Calculated properties

Compound  Space group  System  Theory  Remark  Result
SnCa₂Ba₄GeTe₈  C2/m  -  GGA-PBEsol  doubtful  directional harmonic mean hole mass ⟨1/m_h*⟩⁻¹ 0.695 mₑ
InAlTeS2  Cm  -  r²SCAN+D3(BJ)-ATM  -  directional harmonic mean hole mass ⟨1/m_h*⟩⁻¹ 0.524 mₑ; ΔH_mix relative to InAlS₃ (Cmc21) and InAlTe₃ (Cmc21) 56.21 meV per atom
Ag₂N₂C₂SO  Pm  -  LDA  -  directional harmonic mean hole mass ⟨1/m_h*⟩⁻¹ 0.799 mₑ
Cd₄Mg₂S₄TeSe  Cm  -  GGA-PBEsol  -  directional harmonic mean hole mass ⟨1/m_h*⟩⁻¹ 0.354 mₑ; G_VRH 16.22 GPa; aggregate Young's modulus Y (VRH) 44.27 GPa; highest zone-center phonon frequency of the computed cell 348.2 1/cm; ΔH_mix relative to MgCd₂S₂Te (Imm2) and MgCd₂S₂Se (Imm2) 2.473 meV per atom; VRH Poisson's ratio 0.364
GaScRbF₇  Amm2  -  rSCAN  doubtful  directional harmonic mean hole mass ⟨1/m_h*⟩⁻¹ 8.626 mₑ
TeSe2  C2  sheet, 2 layers  SCAN+rVV10  -  directional harmonic mean hole mass ⟨1/m_h*⟩⁻¹ 0.376 mₑ
SnC₇  P-43m  -  r²SCAN-L  -  directional harmonic mean hole mass ⟨1/m_h*⟩⁻¹ 0.371 mₑ; alloy formation energy referenced to the Fd-3m phases of tin and carbon 1298 meV per atom
MoZnN₂  P6₃/mmc  -  r²SCAN+rVV10  -  directional harmonic mean hole mass ⟨1/m_h*⟩⁻¹ 0.800 mₑ
Ta2WMoO11  R3m  sheet, 2 layers  LDA  doubtful  directional harmonic mean hole mass ⟨1/m_h*⟩⁻¹ 1.614 mₑ
tristrontium diarsenide  P-3m1  -  TASK  -  directional harmonic mean hole mass ⟨1/m_h*⟩⁻¹ 0.490 mₑ
Ag₂B₂SSe₃  C2  -  vdW-DF-cx  doubtful  directional harmonic mean hole mass ⟨1/m_h*⟩⁻¹ 0.760 mₑ
PtSnZrS₆  Cm  sheet, 2-layer  optB88-vdW  -  directional harmonic mean hole mass ⟨1/m_h*⟩⁻¹ 0.379 mₑ